First-principles data

The solute element Cu at the (111)-oriented free surface of platinum (Pt) in Fm-3m (Cu adatom attached to the close-packed B-type step (triangular microfacet) of unreconstructed vicinal (332), terrace width 12.8 Å, one Cu per 8.3 Å of step) was studied in DFT-PBEsol (remark: converged only to about 0.04 eV), where its ΔΦ relative to the clean surface equals -0.13 eV.
Within LAK on r²SCAN geometries, an O atom (bonded to 1 In and 2 Zn; 3.58 Å from the defect) at an O vacancy holding one H (charge -1; as H on metal; the missing O was bonded to 1 In and 3 Zn; nearest metals Zn at 1.8 Å, Zn at 2.1 Å, In at 2.2 Å, Zn at 2.4 Å and Zn at 3.3 Å) in non-crystalline In-Zn oxide of metal composition In:Zn = 1:1 (remark: such values missed their lab check; a learned potential made the glass; it may ionize in a larger cell; metals trap two of the electrons, and in HSE06 such forms are almost never as stable as charge +1) is found to have a ¹⁷O QCC (C_Q) of 2.57 MHz.